First-principles data

- AlB2-type vanadium diboride, r2SCAN structure: PBEsol + Boltzmann transport with a constant relaxation time (remark: the same calculation in r2SCAN missed its lab check on Hall coefficients for a constant mean free path) ordinary weak-field Hall coefficient at 295 K (negative if electron-like) (field along a) -1.05 ×10⁻¹⁰ m³/C, ordinary weak-field Hall coefficient at 295 K (negative if electron-like) (field along c) -1.02 ×10⁻¹⁰ m³/C, ordinary weak-field Hall coefficient at 295 K (negative if electron-like) (averaged over directions) -1.04 ×10⁻¹⁰ m³/C
- YNi2B2C (I4/mmm), r2SCAN structure: r2SCAN + Boltzmann transport with a constant mean free path (remark: this method missed its lab check) ordinary weak-field Hall coefficient at 295 K (negative if electron-like) (field along a) -2.66 ×10⁻¹⁰ m³/C, ordinary weak-field Hall coefficient at 295 K (negative if electron-like) (field along c) -2.15 ×10⁻¹⁰ m³/C, ordinary weak-field Hall coefficient at 295 K (negative if electron-like) (averaged over directions) -2.49 ×10⁻¹⁰ m³/C
- 1H-CaAlSi, r2SCAN structure: r2SCAN + Boltzmann transport with a constant mean free path (remark: this method missed its lab check; the mean Hall coefficient's sign depends on the scattering that is assumed) ordinary weak-field Hall coefficient at 295 K (negative if electron-like) (field along a) -0.195 ×10⁻¹⁰ m³/C, ordinary weak-field Hall coefficient at 295 K (negative if electron-like) (field along c) -1.78 ×10⁻¹⁰ m³/C, ordinary weak-field Hall coefficient at 295 K (negative if electron-like) (averaged over directions) -0.725 ×10⁻¹⁰ m³/C
- Au2 Be1 (No. 139), r2SCAN structure: r2SCAN + Boltzmann transport with a constant relaxation time (remark: this method missed its lab check on Hall coefficients for a constant mean free path; the mean Hall coefficient's sign depends on the scattering that is assumed) ordinary weak-field Hall coefficient at 295 K (negative if electron-like) (field along a) -0.499 ×10⁻¹⁰ m³/C, ordinary weak-field Hall coefficient at 295 K (negative if electron-like) (field along c) -0.019 ×10⁻¹⁰ m³/C, ordinary weak-field Hall coefficient at 295 K (negative if electron-like) (averaged over directions) -0.339 ×10⁻¹⁰ m³/C
- hexagonal tantalum disilicide, r2SCAN structure: r2SCAN + spin-orbit coupling + Boltzmann transport with a constant mean free path (remark: the same calculation in r2SCAN missed its lab check; the mean Hall coefficient's sign depends on the scattering that is assumed) ordinary weak-field Hall coefficient at 295 K (negative if electron-like) (field along a) 1.35 ×10⁻¹⁰ m³/C, ordinary weak-field Hall coefficient at 295 K (negative if electron-like) (field along c) 2.74 ×10⁻¹⁰ m³/C, ordinary weak-field Hall coefficient at 295 K (negative if electron-like) (averaged over directions) 1.82 ×10⁻¹⁰ m³/C
- Ag3O (P-31m), r2SCAN structure: LAK + Boltzmann transport with a constant mean free path (remark: the same calculation in r2SCAN missed its lab check; it has a gap, or nearly one, in some functional, so may be no metal; a component's sign depends on the scattering that is assumed) ordinary weak-field Hall coefficient at 295 K (negative if electron-like) (field along a) -56.3 ×10⁻¹⁰ m³/C, ordinary weak-field Hall coefficient at 295 K (negative if electron-like) (field along c) 12.7 ×10⁻¹⁰ m³/C, ordinary weak-field Hall coefficient at 295 K (negative if electron-like) (averaged over directions) -33.3 ×10⁻¹⁰ m³/C
- Au1 Hf2 (No. 139), r2SCAN structure: PBEsol + Boltzmann transport with a constant relaxation time (remark: the same calculation in r2SCAN missed its lab check on Hall coefficients for a constant mean free path) ordinary weak-field Hall coefficient at 295 K (negative if electron-like) (field along a) 8.39 ×10⁻¹⁰ m³/C, ordinary weak-field Hall coefficient at 295 K (negative if electron-like) (field along c) 1.90 ×10⁻¹⁰ m³/C, ordinary weak-field Hall coefficient at 295 K (negative if electron-like) (averaged over directions) 6.23 ×10⁻¹⁰ m³/C
- B2 C1 Rh2 Y1 (No. 139), r2SCAN structure: HSE06 + Boltzmann transport with a constant mean free path (remark: the same calculation in r2SCAN missed its lab check) ordinary weak-field Hall coefficient at 295 K (negative if electron-like) (field along a) 2.33 ×10⁻¹⁰ m³/C, ordinary weak-field Hall coefficient at 295 K (negative if electron-like) (field along c) 2.09 ×10⁻¹⁰ m³/C, ordinary weak-field Hall coefficient at 295 K (negative if electron-like) (averaged over directions) 2.25 ×10⁻¹⁰ m³/C
- Li4Ba3Sb4 (Immm), r2SCAN structure, axes a < b < c: r2SCAN + Boltzmann transport with a constant relaxation time (remark: this method missed its lab check on Hall coefficients for a constant mean free path; without dispersion, so weakly bound layers or chains may lie too far apart; its Fermi surface is small, so slight doping could change this greatly; it has a gap, or nearly one, in some functional, so may be no metal; a component's sign depends on the scattering that is assumed; so anisotropic that a polycrystal's value can lie far from the mean; numerically unsure, as it hardly conducts in one direction) ordinary weak-field Hall coefficient at 295 K (negative if electron-like) (field along a) 589 ×10⁻¹⁰ m³/C, ordinary weak-field Hall coefficient at 295 K (negative if electron-like) (field along b) 1030 ×10⁻¹⁰ m³/C, ordinary weak-field Hall coefficient at 295 K (negative if electron-like) (field along c) 211 ×10⁻¹⁰ m³/C, ordinary weak-field Hall coefficient at 295 K (negative if electron-like) (averaged over directions) 609 ×10⁻¹⁰ m³/C
- Li1 Pt2 (No. 227), r2SCAN structure: r2SCAN + Boltzmann transport with a constant relaxation time (remark: this method missed its lab check on Hall coefficients for a constant mean free path) ordinary weak-field Hall coefficient at 295 K (negative if electron-like) 1.96 ×10⁻¹⁰ m³/C
- Lu2Au (Pnma), r2SCAN structure, axes b < a < c: r2SCAN + Boltzmann transport with a constant mean free path (remark: this method missed its lab check; the mean Hall coefficient's sign depends on the scattering that is assumed; the bands' parts of the mean Hall coefficient nearly cancel, so unequal scattering could change even its sign) ordinary weak-field Hall coefficient at 295 K (negative if electron-like) (field along a) 8.51 ×10⁻¹⁰ m³/C, ordinary weak-field Hall coefficient at 295 K (negative if electron-like) (field along b) -18.0 ×10⁻¹⁰ m³/C, ordinary weak-field Hall coefficient at 295 K (negative if electron-like) (field along c) 11.1 ×10⁻¹⁰ m³/C, ordinary weak-field Hall coefficient at 295 K (negative if electron-like) (averaged over directions) 0.543 ×10⁻¹⁰ m³/C
- In1 La2 Pd2 (No. 127), r2SCAN structure: PBEsol + Boltzmann transport with a constant relaxation time (remark: the same calculation in r2SCAN missed its lab check on Hall coefficients for a constant mean free path; the mean Hall coefficient's sign depends on the scattering that is assumed) ordinary weak-field Hall coefficient at 295 K (negative if electron-like) (field along a) -1.65 ×10⁻¹⁰ m³/C, ordinary weak-field Hall coefficient at 295 K (negative if electron-like) (field along c) -0.279 ×10⁻¹⁰ m³/C, ordinary weak-field Hall coefficient at 295 K (negative if electron-like) (averaged over directions) -1.19 ×10⁻¹⁰ m³/C
- Hf3Ni7 (P-1), r2SCAN structure, axes a < b < c: HSE06 + Boltzmann transport with a constant mean free path (remark: the same calculation in r2SCAN missed its lab check) ordinary weak-field Hall coefficient at 295 K (negative if electron-like) (averaged over directions) 1.13 ×10⁻¹⁰ m³/C
- Li2Ta3N5 (C2/m), r2SCAN structure, axes b < c < a: LAK + Boltzmann transport with a constant relaxation time (remark: the same calculation in r2SCAN missed its lab check on Hall coefficients for a constant mean free path; so anisotropic that a polycrystal's value can lie far from the mean) ordinary weak-field Hall coefficient at 295 K (negative if electron-like) (averaged over directions) -3.28 ×10⁻¹⁰ m³/C
- ZrSi2-type hafnium digermanide, r2SCAN structure, axes c < a < b: r2SCAN + spin-orbit coupling + Boltzmann transport with a constant mean free path (remark: the same calculation in r2SCAN missed its lab check; so anisotropic that a polycrystal's value can lie far from the mean) ordinary weak-field Hall coefficient at 295 K (negative if electron-like) (field along a) -26.2 ×10⁻¹⁰ m³/C, ordinary weak-field Hall coefficient at 295 K (negative if electron-like) (field along b) -8.07 ×10⁻¹⁰ m³/C, ordinary weak-field Hall coefficient at 295 K (negative if electron-like) (field along c) -26.3 ×10⁻¹⁰ m³/C, ordinary weak-field Hall coefficient at 295 K (negative if electron-like) (averaged over directions) -20.2 ×10⁻¹⁰ m³/C
- hexagonal niobium diboride, r2SCAN structure: HSE06 + Boltzmann transport with a constant relaxation time (remark: the same calculation in r2SCAN missed its lab check on Hall coefficients for a constant mean free path) ordinary weak-field Hall coefficient at 295 K (negative if electron-like) (field along a) -1.27 ×10⁻¹⁰ m³/C, ordinary weak-field Hall coefficient at 295 K (negative if electron-like) (field along c) -0.743 ×10⁻¹⁰ m³/C, ordinary weak-field Hall coefficient at 295 K (negative if electron-like) (averaged over directions) -1.10 ×10⁻¹⁰ m³/C
- Al1 Au2 Hf1 (No. 225), r2SCAN structure: r2SCAN + spin-orbit coupling + Boltzmann transport with a constant relaxation time (remark: the same calculation in r2SCAN missed its lab check on Hall coefficients for a constant mean free path; the lattice has imaginary phonons at 295 K in one or more functionals) ordinary weak-field Hall coefficient at 295 K (negative if electron-like) -3.81 ×10⁻¹⁰ m³/C
- Pd1 Se2 Tl2 (No. 55), r2SCAN structure, axes c < a < b: PBEsol + Boltzmann transport with a constant relaxation time (remark: the same calculation in r2SCAN missed its lab check on Hall coefficients for a constant mean free path; without dispersion, so weakly bound layers or chains may lie too far apart; it has a gap, or nearly one, in some functional, so may be no metal; so anisotropic that a polycrystal's value can lie far from the mean) ordinary weak-field Hall coefficient at 295 K (negative if electron-like) (field along a) -27.1 ×10⁻¹⁰ m³/C, ordinary weak-field Hall coefficient at 295 K (negative if electron-like) (field along b) -165 ×10⁻¹⁰ m³/C, ordinary weak-field Hall coefficient at 295 K (negative if electron-like) (field along c) -17.6 ×10⁻¹⁰ m³/C, ordinary weak-field Hall coefficient at 295 K (negative if electron-like) (averaged over directions) -70.0 ×10⁻¹⁰ m³/C
- Ga1 Hf1 (No. 57), r2SCAN structure, axes c < b < a: PBEsol + Boltzmann transport with a constant mean free path (remark: the same calculation in r2SCAN missed its lab check; so anisotropic that a polycrystal's value can lie far from the mean) ordinary weak-field Hall coefficient at 295 K (negative if electron-like) (field along a) -5.11 ×10⁻¹⁰ m³/C, ordinary weak-field Hall coefficient at 295 K (negative if electron-like) (field along b) -1.18 ×10⁻¹⁰ m³/C, ordinary weak-field Hall coefficient at 295 K (negative if electron-like) (field along c) -10.1 ×10⁻¹⁰ m³/C, ordinary weak-field Hall coefficient at 295 K (negative if electron-like) (averaged over directions) -5.45 ×10⁻¹⁰ m³/C
- Ga3 Pt2 (No. 164), r2SCAN structure: PBEsol + Boltzmann transport with a constant mean free path (remark: the same calculation in r2SCAN missed its lab check) ordinary weak-field Hall coefficient at 295 K (negative if electron-like) (field along a) 8.32 ×10⁻¹⁰ m³/C, ordinary weak-field Hall coefficient at 295 K (negative if electron-like) (field along c) 4.06 ×10⁻¹⁰ m³/C, ordinary weak-field Hall coefficient at 295 K (negative if electron-like) (averaged over directions) 6.90 ×10⁻¹⁰ m³/C
- Ni1 Sn1 Y1 (No. 62), r2SCAN structure, axes b < a < c: PBEsol + Boltzmann transport with a constant relaxation time (remark: the same calculation in r2SCAN missed its lab check on Hall coefficients for a constant mean free path; so anisotropic that a polycrystal's value can lie far from the mean) ordinary weak-field Hall coefficient at 295 K (negative if electron-like) (field along a) 7.36 ×10⁻¹⁰ m³/C, ordinary weak-field Hall coefficient at 295 K (negative if electron-like) (field along b) -0.301 ×10⁻¹⁰ m³/C, ordinary weak-field Hall coefficient at 295 K (negative if electron-like) (field along c) 3.70 ×10⁻¹⁰ m³/C, ordinary weak-field Hall coefficient at 295 K (negative if electron-like) (averaged over directions) 3.58 ×10⁻¹⁰ m³/C
- CaMo6S8 (R-3), r2SCAN structure: LAK + Boltzmann transport with a constant relaxation time (remark: the same calculation in r2SCAN missed its lab check on Hall coefficients for a constant mean free path) ordinary weak-field Hall coefficient at 295 K (negative if electron-like) (field along a) 9.12 ×10⁻¹⁰ m³/C, ordinary weak-field Hall coefficient at 295 K (negative if electron-like) (field along c) 13.7 ×10⁻¹⁰ m³/C, ordinary weak-field Hall coefficient at 295 K (negative if electron-like) (averaged over directions) 10.6 ×10⁻¹⁰ m³/C
- L12 Zr3Al: PBEsol + Boltzmann transport with electron-phonon scattering (remark: the same calculation in r2SCAN missed its lab check on Hall coefficients for a constant mean free path; may not be converged; the functionals disagree on the Hall coefficient's sign) ordinary weak-field Hall coefficient at 295 K (negative if electron-like) -0.089 ×10⁻¹⁰ m³/C, phonon-limited Hall mobility at 295 K 0.29 cm²/(V s)
- Al1 C3 Y3 (No. 51), r2SCAN structure, axes b < a < c: LAK + Boltzmann transport with a constant mean free path (remark: the same calculation in r2SCAN missed its lab check; without dispersion, so weakly bound layers or chains may lie too far apart; the mean Hall coefficient's sign depends on the scattering that is assumed; so anisotropic that a polycrystal's value can lie far from the mean) ordinary weak-field Hall coefficient at 295 K (negative if electron-like) (field along a) 4.15 ×10⁻¹⁰ m³/C, ordinary weak-field Hall coefficient at 295 K (negative if electron-like) (field along b) -0.331 ×10⁻¹⁰ m³/C, ordinary weak-field Hall coefficient at 295 K (negative if electron-like) (field along c) -0.453 ×10⁻¹⁰ m³/C, ordinary weak-field Hall coefficient at 295 K (negative if electron-like) (averaged over directions) 1.12 ×10⁻¹⁰ m³/C
- D023-ZrGa3, r2SCAN structure: LAK + Boltzmann transport with a constant relaxation time (remark: the same calculation in r2SCAN missed its lab check on Hall coefficients for a constant mean free path; so anisotropic that a polycrystal's value can lie far from the mean) ordinary weak-field Hall coefficient at 295 K (negative if electron-like) (field along a) -4.40 ×10⁻¹⁰ m³/C, ordinary weak-field Hall coefficient at 295 K (negative if electron-like) (field along c) -2.06 ×10⁻¹⁰ m³/C, ordinary weak-field Hall coefficient at 295 K (negative if electron-like) (averaged over directions) -3.62 ×10⁻¹⁰ m³/C
- B1 Rh6 Sn4 (No. 194), r2SCAN structure: PBEsol + Boltzmann transport with a constant relaxation time (remark: the same calculation in r2SCAN missed its lab check on Hall coefficients for a constant mean free path; a component's sign depends on the scattering that is assumed; so anisotropic that a polycrystal's value can lie far from the mean) ordinary weak-field Hall coefficient at 295 K (negative if electron-like) (field along a) 10.4 ×10⁻¹⁰ m³/C, ordinary weak-field Hall coefficient at 295 K (negative if electron-like) (field along c) -5.48 ×10⁻¹⁰ m³/C, ordinary weak-field Hall coefficient at 295 K (negative if electron-like) (averaged over directions) 5.14 ×10⁻¹⁰ m³/C
- cesium graphite (No. 191), r2SCAN structure: LAK + Boltzmann transport with a constant relaxation time (remark: the same calculation in r2SCAN missed its lab check on Hall coefficients for a constant mean free path; so anisotropic that a polycrystal's value can lie far from the mean) ordinary weak-field Hall coefficient at 295 K (negative if electron-like) (field along a) -4.89 ×10⁻¹⁰ m³/C, ordinary weak-field Hall coefficient at 295 K (negative if electron-like) (field along c) 2.35 ×10⁻¹⁰ m³/C, ordinary weak-field Hall coefficient at 295 K (negative if electron-like) (averaged over directions) -2.48 ×10⁻¹⁰ m³/C
- La3 Ni4 Si4 (No. 71), r2SCAN structure, axes a < b < c: PBEsol + Boltzmann transport with a constant relaxation time (remark: the same calculation in r2SCAN missed its lab check on Hall coefficients for a constant mean free path; a component's sign depends on the scattering that is assumed) ordinary weak-field Hall coefficient at 295 K (negative if electron-like) (field along a) 2.02 ×10⁻¹⁰ m³/C, ordinary weak-field Hall coefficient at 295 K (negative if electron-like) (field along b) 2.99 ×10⁻¹⁰ m³/C, ordinary weak-field Hall coefficient at 295 K (negative if electron-like) (field along c) -1.27 ×10⁻¹⁰ m³/C, ordinary weak-field Hall coefficient at 295 K (negative if electron-like) (averaged over directions) 1.25 ×10⁻¹⁰ m³/C
- Ga1 Lu1 Ni1 (No. 62), r2SCAN structure, axes b < a < c: r2SCAN + spin-orbit coupling + Boltzmann transport with a constant relaxation time (remark: the same calculation in r2SCAN missed its lab check on Hall coefficients for a constant mean free path; so anisotropic that a polycrystal's value can lie far from the mean) ordinary weak-field Hall coefficient at 295 K (negative if electron-like) (field along a) 0.010 ×10⁻¹⁰ m³/C, ordinary weak-field Hall coefficient at 295 K (negative if electron-like) (field along b) -4.33 ×10⁻¹⁰ m³/C, ordinary weak-field Hall coefficient at 295 K (negative if electron-like) (field along c) -0.192 ×10⁻¹⁰ m³/C, ordinary weak-field Hall coefficient at 295 K (negative if electron-like) (averaged over directions) -1.51 ×10⁻¹⁰ m³/C
- As1 La1 N1 Ni2 (No. 63), r2SCAN structure, axes a < c < b: r2SCAN + Boltzmann transport with a constant mean free path (remark: this method missed its lab check; a component's sign depends on the scattering that is assumed; the bands' parts of the mean Hall coefficient nearly cancel, so unequal scattering could change even its sign) ordinary weak-field Hall coefficient at 295 K (negative if electron-like) (field along a) 0.926 ×10⁻¹⁰ m³/C, ordinary weak-field Hall coefficient at 295 K (negative if electron-like) (field along b) -0.437 ×10⁻¹⁰ m³/C, ordinary weak-field Hall coefficient at 295 K (negative if electron-like) (field along c) -1.39 ×10⁻¹⁰ m³/C, ordinary weak-field Hall coefficient at 295 K (negative if electron-like) (averaged over directions) -0.301 ×10⁻¹⁰ m³/C
- Au2 In1 Zr2 (No. 127), r2SCAN structure: HSE06 + Boltzmann transport with a constant relaxation time (remark: the same calculation in r2SCAN missed its lab check on Hall coefficients for a constant mean free path; a component's sign depends on the scattering that is assumed; so anisotropic that a polycrystal's value can lie far from the mean) ordinary weak-field Hall coefficient at 295 K (negative if electron-like) (field along a) -1.16 ×10⁻¹⁰ m³/C, ordinary weak-field Hall coefficient at 295 K (negative if electron-like) (field along c) -10.7 ×10⁻¹⁰ m³/C, ordinary weak-field Hall coefficient at 295 K (negative if electron-like) (averaged over directions) -4.34 ×10⁻¹⁰ m³/C
- A15 Zr3Hg, r2SCAN structure: LAK + Boltzmann transport with a constant relaxation time (remark: the same calculation in r2SCAN missed its lab check on Hall coefficients for a constant mean free path) ordinary weak-field Hall coefficient at 295 K (negative if electron-like) 0.622 ×10⁻¹⁰ m³/C